{"compound": "CuAl2S4", "space_group": "R3m", "system": "sheet, 1 layer", "method": "PBE+D3(BJ)", "average DOS within approximately ±0.2 eV of the Fermi level [states/eV per atom]": 0.345}
{"compound": "CoCu(112̄0) surface", "space_group": "P6̄m2", "system": "7.4 Å slab", "method": "DFT (PBEsol)", "average nearest-neighbour interatomic distance [Å]": 2.358, "separation of the film's two opposite outermost atomic planes [Å]": 6.114, "minimum distance between any two atoms [Å]": 2.295}
{"compound": "Sc₂In₂AlN₅", "space_group": "C2/m", "system": "neutral Al on the In site, cell size N_atoms = 30", "method": "hybrid DFT (HSE06)", "calculated max. energy gap near E_F [eV]": 2.698, "calculated HOMO-LUMO gap [eV]": 2.698}
{"compound": "MgAu2PbSn2", "space_group": "R3m", "system": "(11-20) surface, 6.9 Å film", "method": "DFT (PBEsol)", "remark": "doubtful", "average DOS within approximately ±0.2 eV of the Fermi level [states/eV per atom]": 0.457}
{"compound": "AuCu3-type LuGa₃(111) surface", "system": "4.8 Å slab", "method": "DFT (r2SCAN)", "surface formation energy [J/m^2]": 1.04}
{"compound": "GeO₂ (germania)", "system": "(101)-oriented slab, roughly 7 Å in thickness, outermost O sites occupied by S", "method": "hybrid DFT (HSE06)", "calculated direct gap E_g,dir [eV]": 2.070}
{"compound": "Ta4Nb2CN5", "space_group": "Pm", "system": "neutral N vacancy (site 3 of 5), 24-atom cell, from the pure elements", "method": "revPBE", "remark": "doubtful: it includes the strain energy of another functional's geometry", "ΔE_f [eV]": 3.09}
{"compound": "Fe (iron)", "space_group": "Fm3̄m", "system": "(111) surface, 21.6 Å slab", "method": "DFT (PBE)", "remark": "doubtful", "E_vac − E_F [eV]": 4.61, "experiment": "Fe (bcc, Im-3m): work function = 4.81 eV (single crystal, (111) face, photoemission)"}
{"compound": "Sc3InAlN5", "space_group": "Imm2", "method": "revTPSS", "electron band mass [m₀]": 0.32}
{"compound": "Ta3N5", "space_group": "Cmcm", "system": "(001) surface, 10.3 Å film", "method": "DFT-LDA", "remark": "doubtful: it includes the strain energy of another functional's geometry", "surface formation energy [J/m^2]": 2.10}
{"compound": "Si₆Ge₅Sn", "space_group": "P3m1", "method": "DFT (PBEsol)", "calculated HOMO-LUMO gap [eV]": 0.000}
{"compound": "Ti₂HfCN₂", "space_group": "P3̄m1", "system": "neutral vacant Hf site, relative to the pure elements, supercell of 24 atoms", "method": "optB88-vdW", "ΔE_f [eV]": 3.85}